| Compound | Space group | System | Method | Remark | Result | lab value |
|---|---|---|---|---|---|---|
| Ni | - | - | DFT-LDA | - | near-Fermi-level density of states (DOS, window half-width ≈ 0.2 eV) 1.590 states/eV per atom; Fermi-surface average of vF 2.988 10⁵ m/s; spin polarization near EF -79.55 %; maximum local spin moment 0.634 Bohr magnetons | ordered moment = 0.6 μB (fcc, for Ni, 0 K, neutron diffraction) |
| MoNbP4Ta2 | P3m1 | (0001) biaxial strain, ε∥ = +4.5%, ε⊥ = 0 | DFT (r2SCAN) | - | near-Fermi-level density of states (DOS, window half-width ≈ 0.2 eV) 0.303 states/eV per atom; total energy per atom referenced to zero strain 74.46 meV/atom; half-trace of the in-plane stress tensor (compression negative) 15.71 GPa | - |
| MoO6W | P4/mmm | - | WC | doubtful | near-Fermi-level density of states (DOS, window half-width ≈ 0.2 eV) 0.073 states/eV per atom | - |
| AlCo | P213 | - | DFT (PBEsol) | - | near-Fermi-level density of states (DOS, window half-width ≈ 0.2 eV) 0.820 states/eV per atom; maximum local spin moment 0.000 Bohr magnetons | - |
| GaInLa | P-6m2 | - | TPSS | - | near-Fermi-level density of states (DOS, window half-width ≈ 0.2 eV) 0.549 states/eV per atom; Fermi-surface average of vF 5.146 10⁵ m/s | - |
| ReSSe | P63mc | - | rSCAN | - | near-Fermi-level density of states (DOS, window half-width ≈ 0.2 eV) 0.702 states/eV per atom | - |
| AuCa2InO4 | P4/mmm | - | RPBE | - | near-Fermi-level density of states (DOS, window half-width ≈ 0.2 eV) 0.144 states/eV per atom | - |
| HfMnO6Sr2 | P4/mmm | +1.5% [100] uniaxial strain | DFT (PBEsol) | not the ground state; doubtful | near-Fermi-level density of states (DOS, window half-width ≈ 0.2 eV) 0.166 states/eV per atom; spin polarization near EF 89.28 % | - |
| CN3Ti4 | C2/m | +2% equibiaxial strain in (010) | LDA (VWN) | - | near-Fermi-level density of states (DOS, window half-width ≈ 0.2 eV) 0.390 states/eV per atom | - |
| PtSc2Zn | Fm-3m | - | DFT-LDA | - | near-Fermi-level density of states (DOS, window half-width ≈ 0.2 eV) 0.581 states/eV per atom; Fermi-surface average of vF 4.244 10⁵ m/s | - |
| As4Mo2TaW | P-6m2 | - | DFT (PBEsol) | - | near-Fermi-level density of states (DOS, window half-width ≈ 0.2 eV) 1.033 states/eV per atom | - |
| Al2CoTa | P4/mmm | - | WC | - | near-Fermi-level density of states (DOS, window half-width ≈ 0.2 eV) 0.690 states/eV per atom; Fermi-surface average of vF 3.652 10⁵ m/s | - |
| Cd2Li | P6/mmm | - | DFT-LDA | - | near-Fermi-level density of states (DOS, window half-width ≈ 0.2 eV) 0.291 states/eV per atom; Fermi-surface average of vF 10.34 10⁵ m/s | - |
| SSeTi2 | Pmm2 | +3.6% equibiaxial strain in (010) | DFT (PBEsol) | doubtful | near-Fermi-level density of states (DOS, window half-width ≈ 0.2 eV) 0.178 states/eV per atom | - |
| Co3PdSi4 | R3 | - | SCAN | - | near-Fermi-level density of states (DOS, window half-width ≈ 0.2 eV) 0.418 states/eV per atom | - |
| CsCl-type AlRu | - | - | PBEsol+SOC | - | near-Fermi-level density of states (DOS, window half-width ≈ 0.2 eV) 0.769 states/eV per atom; Fermi-surface average of vF 5.601 10⁵ m/s | - |
| CoPtPdRu | Pmmm | on the lattice of CoPtPdNi | DFT-LDA | - | near-Fermi-level density of states (DOS, window half-width ≈ 0.2 eV) 1.647 states/eV per atom; Fermi-surface average of vF 3.017 10⁵ m/s; spin polarization near EF -14.44 %; maximum local spin moment 1.247 Bohr magnetons | - |
| GePtRuSi | Pm | keeping the PtNiGeSi lattice | PW91 | - | near-Fermi-level density of states (DOS, window half-width ≈ 0.2 eV) 0.569 states/eV per atom | - |
| ScNbC2 | P4/mmm | - | DFT (PBEsol) | - | near-Fermi-level density of states (DOS, window half-width ≈ 0.2 eV) 0.173 states/eV per atom; Fermi-surface average of vF 4.681 10⁵ m/s | - |
| BiIn2P | R3m | -0.8% [11-20] uniaxial strain | DFT (PBEsol) | - | near-Fermi-level density of states (DOS, window half-width ≈ 0.2 eV) 0.167 states/eV per atom; Fermi-surface average of vF 3.915 10⁵ m/s; total energy per atom referenced to zero strain 0.250 meV/atom; uniaxial stress (tension positive) -0.311 GPa | - |
| CuSe | P4/nmm | - | PBE+D3(BJ) | - | near-Fermi-level density of states (DOS, window half-width ≈ 0.2 eV) 0.680 states/eV per atom | - |
| RhAl5 | Amm2 | - | DFT (PBEsol) | - | near-Fermi-level density of states (DOS, window half-width ≈ 0.2 eV) 0.399 states/eV per atom | - |
| Fe2Co4InAl | R-3m | +1.2% biaxial strain in the (0001) plane | DFT-LDA | doubtful | near-Fermi-level density of states (DOS, window half-width ≈ 0.2 eV) 0.342 states/eV per atom; spin polarization near EF 22.19 % | - |
| Al3Cu2Ru5 | P2/m | - | rSCAN | - | near-Fermi-level density of states (DOS, window half-width ≈ 0.2 eV) 0.995 states/eV per atom | - |
| CoCuTa2 | Amm2 | - | TPSS | - | near-Fermi-level density of states (DOS, window half-width ≈ 0.2 eV) 0.972 states/eV per atom; Fermi-surface average of vF 1.912 10⁵ m/s | - |
| AlIn3 | P-6m2 | - | revPBE | - | near-Fermi-level density of states (DOS, window half-width ≈ 0.2 eV) 0.470 states/eV per atom | - |
| Co3Ge4Ni | R3 | +1.6% equibiaxial strain in (0001) | BLYP | doubtful: the k-mesh, or the interpolation on it, may be too coarse | near-Fermi-level density of states (DOS, window half-width ≈ 0.2 eV) 0.472 states/eV per atom | - |
| C2GeSi2 | R3m | - | r2SCAN+rVV10 | - | near-Fermi-level density of states (DOS, window half-width ≈ 0.2 eV) 0.173 states/eV per atom | - |
| Cu2NiPt | C2/m | - | DFT (PBEsol) | - | near-Fermi-level density of states (DOS, window half-width ≈ 0.2 eV) 0.607 states/eV per atom; Fermi-surface average of vF 4.571 10⁵ m/s; Drude plasma energy ħω_p averaged over directions 5.829 eV; (ρλ)_avg over directions 8.255 10⁻¹⁶ Ω m² | - |
| SnAl2 | Immm | - | rSCAN | - | near-Fermi-level density of states (DOS, window half-width ≈ 0.2 eV) 0.423 states/eV per atom; Fermi-surface average of vF 14.77 10⁵ m/s | - |
| Co8GeN | P-42m | - | DFT (PBEsol) | - | near-Fermi-level density of states (DOS, window half-width ≈ 0.2 eV) 1.070 states/eV per atom; spin polarization near EF -27.89 %; maximum local spin moment 1.299 Bohr magnetons | - |
| MoGeO4 | Cmmm | - | DFT (PBE) | - | near-Fermi-level density of states (DOS, window half-width ≈ 0.2 eV) 0.435 states/eV per atom | - |